Computed values

TaIrSi2 (space group Pmn21), (110) surface, 10.0 Å film / GGA-PBE / γ$_{surf}$: 1.0 J/m^2
rubidium graphite (space group P6/mmm), (10$\bar{1}$0)-oriented surface, thickness t = 8.5 Å / GGA-PBE (remark: doubtful: it includes the strain energy of another functional's geometry) / γ$_{surf}$: 2.6 J/m^2
Sb$_{4}$SeTe$_{5}$ (space group Cm), (0 1 0)-oriented surface, thickness t = 8.5 Å / r²SCAN (remark: doubtful: it includes the strain energy of another functional's geometry) / γ$_{surf}$: 0.2 J/m^2
bismuth oxyselenide (space group I4/mmm), (1 0 1)-oriented surface, thickness t = 7.5 Å / LDA / γ$_{surf}$: 0.7 J/m^2